At the transition-state theory on r2SCAN+rVV10 level, the reaction Y(MeCp)3 → Y(MeCp)2* + MeCp* (Y(MeCp)3 = tris(methylcyclopentadienyl)yttrium) at a full inhibitor layer of aniline (bound by aniline → C6H6N* + ½ H2; 4.5 per nm²), less one molecule per cell, on pristine TiN(100) (1.78 nm² periodic slab, gas held at 10 Pa) (remark: not checked against measurements; a surface atom is drawn up, over an unknown barrier; from a constrained structure, not a true saddle; with estimated vibrations) shows a log10(ν / s⁻¹) of the reaction out of the adsorbed state at 250 °C of 12.0 and a base-10 logarithm of the unimolecular rate constant from the adsorbed state in s⁻¹ at 250 °C of -55.3. At the transition-state theory on r2SCAN+rVV10 level, the reaction O-H* + Hf(NMe2)4 → O-Hf(NMe2)3* + HNMe2 (Hf(NMe2)4 = tetrakis(dimethylamido)hafnium) at a full inhibitor layer of 1-hexyne (bound by BuCCH + OH* → C6H9* + H2O; 5.0 per nm²) on non-crystalline HfO$_2$ with 6.7 surface OH groups per square nanometer (1.19 nm² periodic slab, gas held at 10 Pa) (remark: not checked against measurements; from a constrained structure, not a true saddle; one patch of a glass that a learned potential made; with estimated vibrations) shows a log10(ν / s⁻¹) of the reaction out of the adsorbed state at 250 °C of 9.9 and a base-10 logarithm of the unimolecular rate constant from the adsorbed state in s⁻¹ at 250 °C of -42.1. According to transition-state theory on r2SCAN+rVV10, the reaction [C6H5N]H* + Y(MeCp)3 → [C6H5N]Y(MeCp)2* + MeCpH (Y(MeCp)3 = tris(methylcyclopentadienyl)yttrium) at a full inhibitor layer of aniline (bound by aniline → C6H6N* + ½ H2; 2.7 per nm²) on clean (110) facet of W (1.48 nm² periodic slab, gas held at 10 Pa) (remark: not checked against measurements; with estimated vibrations) has a log10(ν / s⁻¹) of the reaction out of the adsorbed state at 250 °C of 11.4 and a base-10 logarithm of the unimolecular rate constant from the adsorbed state in s⁻¹ at 250 °C of -4.9. According to transition-state theory on r2SCAN+rVV10, the reaction Mo(cht)(CO)2* + H2 → MoH(CO)2(cht·H)* (and then MoC9H10O2 leaves to the gas) on AlN(0001), with NH2 on three in four of the top Al atoms and NH3 on the rest, carrying the product of Mo(cht)(CO)3 → Mo(cht)(CO)2* + CO (1.00 nm² periodic slab, gas held at 10 Pa) (remark: not checked against measurements; the polar slab has an unscreened field) has a log10(ν / s⁻¹) of the reaction out of the adsorbed state at 250 °C of 11.0 and a base-10 logarithm of the unimolecular rate constant from the adsorbed state in s⁻¹ at 250 °C of -3.6. At the transition-state theory on r2SCAN+rVV10 level, the reaction Hf(NEtMe)4 → Hf(NEtMe)3* + NEtMe* (Hf(NEtMe)4 = tetrakis(ethylmethylamido)hafnium) on Mo(110) with a (2×1) overlayer of 0.5 ML O in threefold hollow sites (1.12 nm² periodic slab, gas held at 10 Pa) (remark: this method missed its lab check on sticking probabilities; a lower path may exist; crowded by its periodic images) shows a log10(ν / s⁻¹) of the reaction out of the adsorbed state at 250 °C of 12.0 and a base-10 logarithm of the unimolecular rate constant from the adsorbed state in s⁻¹ at 250 °C of 10.2. According to transition-state theory on r2SCAN+rVV10, the reaction Ru(EtCp)2 → C14H17Ru* + H* (by C-H scission, with the H going to the surface's O; Ru(EtCp)2 = bis(ethylcyclopentadienyl)ruthenium) at a full inhibitor layer of aniline (bound by aniline → C6H6N* + ½ H2; 4.0 per nm²), less one molecule per cell, on Ru(0001), with a quarter layer of O in hcp hollows (2×2) (1.76 nm² cell, gas at 10 Pa) (remark: not checked against measurements; an unconfirmed saddle; with estimated vibrations) has a log10(ν / s⁻¹) of the reaction out of the adsorbed state at 250 °C of 13.5 and a base-10 logarithm of the unimolecular rate constant from the adsorbed state in s⁻¹ at 250 °C of 4.4. At the transition-state theory on r2SCAN+rVV10 level, the reaction MoO2Cl2 → MoO2Cl* + Cl* at a full inhibitor layer of butanethiol (bound by BuSH → C4H9S* + ½ H2; 7.0 per nm²), less one molecule per cell, on clean (111) facet of Rh (0.99 nm² periodic slab, gas held at 10 Pa) (remark: not checked against measurements; r2SCAN+rVV10's magnetism here may be an artefact; the reference layer relaxed to a lower form; with estimated vibrations) shows a log10(ν / s⁻¹) of the reaction out of the adsorbed state at 400 °C of 12.6 and a base-10 logarithm of the unimolecular rate constant from the adsorbed state in s⁻¹ at 400 °C of 0.5. At the transition-state theory on r2SCAN+rVV10 level, the reaction O-H* + MoF6 → O-MoF5* + HF at a full inhibitor layer of butylphosphonic acid (bound by BuPO3H2 + OH* → PC4H10O3* + H2O; 5.4 per nm²) on non-crystalline Al$_2$O$_3$ with 7.2 surface OH groups per square nanometer (1.11 nm² periodic slab, gas held at 10 Pa) (remark: not checked against measurements; from a constrained structure, not a true saddle; one patch of a glass that a learned potential made; the reference layer relaxed to a lower form; the slab has a lower form; with estimated vibrations) shows a log10(ν / s⁻¹) of the reaction out of the adsorbed state at 400 °C of 10.7 and a base-10 logarithm of the unimolecular rate constant from the adsorbed state in s⁻¹ at 400 °C of -25.2. According to transition-state theory on r2SCAN+rVV10, the reaction N-[C6H12BO2]* + Ru(EtCp)2 → N-Ru(EtCp)* + [C6H12BO2]EtCp (Ru(EtCp)2 = bis(ethylcyclopentadienyl)ruthenium) at a full inhibitor layer of pinacolborane (bound by HBpin + H* → BC6H12O2* + H2; 1.7 per nm²), less one molecule per cell, on a-Si$_3$N$_4$ with 4.3 NH$_2$/nm² and 4.3 NH/nm² (1.16 nm² periodic slab, gas held at 10 Pa) (remark: not checked against measurements; from a constrained structure, not a true saddle; its edge-sharing tetrahedra may be unusually reactive; one patch of a glass that a learned potential made; the slab has a lower form; with estimated vibrations) has a log10(ν / s⁻¹) of the reaction out of the adsorbed state at 250 °C of 12.9 and a base-10 logarithm of the unimolecular rate constant from the adsorbed state in s⁻¹ at 250 °C of -45.9. According to transition-state theory on r2SCAN+rVV10, the reaction O-[C6H11]* + Hf(NMe2)4 → O-Hf(NMe2)3* + [C6H11]NMe2* (Hf(NMe2)4 = tetrakis(dimethylamido)hafnium) at a full inhibitor layer of 3-hexyne (bound by hexyne + H* → C6H11*; 2.8 per nm²), less one molecule per cell, on (0001) surface of wurtzite CoO bearing 5.7 bridging OH groups per square nanometre, representing cobalt native oxide (1.40 nm² periodic slab, gas held at 10 Pa) (remark: not checked against measurements; an unconfirmed saddle; with estimated vibrations) has a log10(ν / s⁻¹) of the reaction out of the adsorbed state at 250 °C of 7.0 and a base-10 logarithm of the unimolecular rate constant from the adsorbed state in s⁻¹ at 250 °C of -5.7. At the transition-state theory on r2SCAN+rVV10 level, the reaction Ru(Et-chd)* + H2 → RuH(Et-chd·H)* on amorphous Ta2O5 with 4.7 OH per nm², carrying the product of Ru(PhEt)(Et-chd) → RuC8H12* + C8H10* (and then C8H10 leaves to the gas) (1.27 nm² cell, gas at 10 Pa) (remark: not checked against measurements; a barrierless path may exist; a lower path may exist; includes a rearrangement of the surface; one patch of a glass that a learned potential made; the precursor's own reaction is doubtful; the slab has a lower form; with estimated vibrations) shows a log10(ν / s⁻¹) of the reaction out of the adsorbed state at 250 °C of 13.3 and a base-10 logarithm of the unimolecular rate constant from the adsorbed state in s⁻¹ at 250 °C of 6.4. According to transition-state theory on r2SCAN+rVV10, the reaction Hf(OiPr)4 → C12H27HfO4* + H* (by C-H scission; Hf(OiPr)4 = tetraisopropoxohafnium) at a full inhibitor layer of acetylacetone (enol) (bound by Hacac → C5H7O2* + ½ H2; 2.7 per nm²) on clean (111) facet of Cu (1.48 nm² periodic slab, gas held at 10 Pa) (remark: not checked against measurements; an unconfirmed saddle; the inhibitors move aside, over an unknown barrier; with estimated vibrations) has a log10(ν / s⁻¹) of the reaction out of the adsorbed state at 250 °C of 13.7 and a base-10 logarithm of the unimolecular rate constant from the adsorbed state in s⁻¹ at 250 °C of 4.6.